Calculated properties

Ba2GaPSe2 (Pnma, No. 62) | Meep, on r²SCAN with the gap of HSE06 | 248 nm extinction ratio as a wire-grid polarizer: 36.5 dB | transmittance of the wire-grid polariser at a wavelength of 248 nm: 43 %
MgZr4N6 (C2/m, No. 12), gap: HSE06, wavelength: 248, period: 100, width: 30, height: 180 | Meep, on PBEsol with the gap of HSE06 | 248 nm extinction ratio as a wire-grid polarizer: 57.2 dB | transmittance of the wire-grid polariser at a wavelength of 248 nm: 34 %
NiPdO3 (R-3, No. 148), gap: HSE06, wavelength: 248, period: 100, width: 30, height: 150 | an index that was given by hand (remark: with an index that was given by hand) | 248 nm extinction ratio as a wire-grid polarizer: 55.4 dB | transmittance of the wire-grid polariser at a wavelength of 248 nm: 41 % | film refractive index at 248 nm: 2.81 | film extinction coefficient at 248 nm: 1.55
VMoO5F (P-1, No. 2), gap: G0W0, wavelength: 248, period: 100, width: 30, height: 150 | Meep, on r²SCAN+U with the gap of G0W0 from r²SCAN | 248 nm extinction ratio as a wire-grid polarizer: 34.6 dB | transmittance of the wire-grid polariser at a wavelength of 248 nm: 39 %
LiScS2 (R-3m) | Meep, on r²SCAN with the gap of HSE06 | 248 nm extinction ratio as a wire-grid polarizer: 17.2 dB | transmittance of the wire-grid polariser at a wavelength of 248 nm: 57 %
BaOsIrB2 (I-4m2, No. 119), gap: HSE06, wavelength: 248, period: 100, width: 30, height: 200 | Meep, on r²SCAN (remark: a lower bound) | 248 nm extinction ratio as a wire-grid polarizer: 65.0 dB
NaLa2BiSeS (P-3m1) | Meep, on r²SCAN with the gap of HSE06 | 248 nm extinction ratio as a wire-grid polarizer: 54.3 dB | transmittance of the wire-grid polariser at a wavelength of 248 nm: 41 %
TaW2B3 (Cmcm) | Meep, on r²SCAN+D4 | 248 nm extinction ratio as a wire-grid polarizer: 38.3 dB | transmittance of the wire-grid polariser at a wavelength of 248 nm: 42 %
sulvanite-type copper tantalum selenide (P-43m, No. 215) | Meep, on r²SCAN with the gap of HSE06 | 248 nm extinction ratio as a wire-grid polarizer: 25.4 dB | transmittance of the wire-grid polariser at a wavelength of 248 nm: 45 %
Ti2VO6 (P4_2/mnm, No. 136) | Meep, on r²SCAN+rVV10 with the gap of HSE06 | 248 nm extinction ratio as a wire-grid polarizer: 30.8 dB | transmittance of the wire-grid polariser at a wavelength of 248 nm: 32 %
MgTi2N3 (Fddd, No. 70) | Meep, on r²SCAN | 248 nm extinction ratio as a wire-grid polarizer: 43.7 dB | transmittance of the wire-grid polariser at a wavelength of 248 nm: 40 %
Pd2ThS4 (I41/a) | Meep, on r²SCAN with the gap of HSE06 | 248 nm extinction ratio as a wire-grid polarizer: 37.9 dB | transmittance of the wire-grid polariser at a wavelength of 248 nm: 43 %
AgInTeSe (I212121), gap: HSE06, wavelength: 248, period: 100, width: 30, height: 150 | Meep, on r²SCAN+D4 with the gap of HSE06 | 248 nm extinction ratio as a wire-grid polarizer: 49.9 dB | transmittance of the wire-grid polariser at a wavelength of 248 nm: 42 %
Re3B (R-3c) | Meep, on r²SCAN | 248 nm extinction ratio as a wire-grid polarizer: 35.0 dB | transmittance of the wire-grid polariser at a wavelength of 248 nm: 50 %
BaSr2SbN (P6_3/mmc, No. 194) | Meep, on r²SCAN with the gap of HSE06 | 248 nm extinction ratio as a wire-grid polarizer: 28.7 dB | transmittance of the wire-grid polariser at a wavelength of 248 nm: 46 %
LiCuIn2Te4 (I-4, No. 82) | Meep, on r²SCAN with the gap of HSE06 | 248 nm extinction ratio as a wire-grid polarizer: 40.0 dB | transmittance of the wire-grid polariser at a wavelength of 248 nm: 43 %
TaNbO2 (R-3m) | Meep, on r²SCAN | 248 nm extinction ratio as a wire-grid polarizer: 19.5 dB | transmittance of the wire-grid polariser at a wavelength of 248 nm: 45 %
Co3RuB4 (Pm, No. 6), gap: HSE06, wavelength: 248, period: 100, width: 30, height: 150 | Meep, on r²SCAN | 248 nm extinction ratio as a wire-grid polarizer: 36.5 dB | transmittance of the wire-grid polariser at a wavelength of 248 nm: 43 %
ordered Sr0.25Ca0.75Te (Pm-3m, No. 221), gap: HSE06, wavelength: 248, period: 100, width: 30, height: 150 | an index that was given by hand (remark: a lower bound, with an index that was given by hand) | 248 nm extinction ratio as a wire-grid polarizer: 66.1 dB
Zn3TiVN5 (P2_1, No. 4) | Meep, on r²SCAN with the gap of HSE06 | 248 nm extinction ratio as a wire-grid polarizer: 42.1 dB | transmittance of the wire-grid polariser at a wavelength of 248 nm: 37 %
gallium vanadate (P2/c, No. 13) | Meep, on r²SCAN+U with the gap of HSE06 | 248 nm extinction ratio as a wire-grid polarizer: 27.6 dB | transmittance of the wire-grid polariser at a wavelength of 248 nm: 45 %
Ba2LaGaSe5 (Ima2, No. 46), gap: HSE06, wavelength: 248, period: 100, width: 30, height: 150 | Meep, on r²SCAN with the gap of HSE06 | 248 nm extinction ratio as a wire-grid polarizer: 40.8 dB | transmittance of the wire-grid polariser at a wavelength of 248 nm: 39 %
Pb6ZrO8 (P2_1/c, No. 14), gap: G0W0, wavelength: 248, period: 100, width: 30, height: 150 | Meep, on r²SCAN with the gap of G0W0 from r²SCAN | 248 nm extinction ratio as a wire-grid polarizer: 32.0 dB | transmittance of the wire-grid polariser at a wavelength of 248 nm: 35 %
Hf2Zr2AsN4Br2 (R-3m, No. 166) | Meep, on r²SCAN+D4 | 248 nm extinction ratio as a wire-grid polarizer: 51.3 dB | transmittance of the wire-grid polariser at a wavelength of 248 nm: 40 %